Computed values

Task: estimate the r²SCAN result for the WC-type niobium nitride(112̄0) surface (8.8 Å film).
Answer: work function 4.15 eV
In experiments on NbN (phase not stated), the work function is 3.92 eV.

Q: What does SevenNet-l3i5 (machine-learned potential) give for Cu₂O₂Sr [I4₁/amd]?
A: The formation energy is -1.39 eV/atom.

Q: What does GGA-PBEsol give for a neutral O vacancy (site 4 of 4) in SnHf2SiO8 [Imm2] (24-atom cell)?
A: The calculated widest gap near the Fermi level is 2.067 eV and the calculated gap between filled and empty levels is 2.067 eV.

Task: estimate the r2SCAN+D4 result for V_Mg (q = 0) (site 2 of 2) in ordered MgGa₀.₅Al₁.₅O₄ [P1] (28-atom cell, from the pure elements) (remark: doubtful: it includes the strain energy of another functional's geometry).
Answer: formation energy 9.01 eV

Q: What does r²SCAN give for the CHfNZr(112̄0) surface [P3m1] (9.6 Å film)?
A: The density of states within about 0.2 eV of the Fermi level is 0.397 states/eV per atom.

Task: estimate the GGA-PBE result for Sn_In (site 3 of 5) in Al₂AsIn₅P₆ [Imm2] (10% Sn).
Answer: lattice constant a 4.155 Å, lattice constant b 4.157 Å, lattice constant c 41.15 Å, mean distance from the doped site to its 4 nearest neighbours 2.609 Å and change in volume per atom 1.034 %

Q: What does GGA-PBEsol give for h-zirconium ruthenium phosphide [P6̄2m]?
A: The lattice constant a is 6.412 Å, the lattice constant c is 3.772 Å, the density is 8.282 g/cm³, the mean distance to the nearest neighbour is 2.527 Å and the shortest distance between two atoms is 2.451 Å.
Experimentally, it has a = 6.459, c = 3.778 Å (Fe2P type, 298 K).

Task: estimate the LDA result for a (110) slab of AuCu (about 10 Å thick, with Ti for the outermost Au) (remark: doubtful).
Answer: density of states within about 0.2 eV of the Fermi level 0.995 states/eV per atom

Task: estimate the GGA-PBE result for LaY3Al4O12 [Im-3m].
Answer: volume 10.4 Å³/atom

Task: estimate the LDA result for alpha′-Ag₃In (remark: doubtful).
Answer: density of states within about 0.4 eV of the Fermi level 0.340 states/eV per atom

Task: estimate the HSE06@PBE result for the ordered Mg₀.₅Cd₀.₅Se(112̄0) surface [P3m1] (6.4 Å film).
Answer: calculated smallest direct gap 3.029 eV

Task: estimate the HSE06@PBE result for the Al₂As₅BIn₂(010) surface [Cm] (7.9 Å film).
Answer: calculated band gap 1.47 eV

Task: estimate the GGA-PBE result for HfZr3Ni7Ge6 [R-3m].
Answer: density 8.612 g/cm³, mean distance to the nearest neighbour 2.548 Å, lattice constant a 11.19 Å, lattice constant c 6.926 Å, mean distance from Hf to its 12 nearest neighbours 2.817 Å and mean distance from Zr to its 12 nearest neighbours 2.837 Å

Task: estimate the r2SCAN+D3(BJ) result for a freestanding sheet of Sb₂Se₂Te [R3m] (1 layer) (remark: doubtful).
Answer: ionization energy 5.60 eV

Task: estimate the r²SCAN result for V_Ge (q = 0) in C₃Ge [P4̄m2] (32-atom cell, C-rich) (remark: doubtful: it includes the strain energy of another functional's geometry).
Answer: formation energy 4.53 eV

Q: What does LDA give for Sb substituting for Ge in LiGe2N3 [Cmc21] (1 in 12)?
A: The net spin moment of the cell is 0.925 μB and the largest spin moment on one atom is 0.191 μB.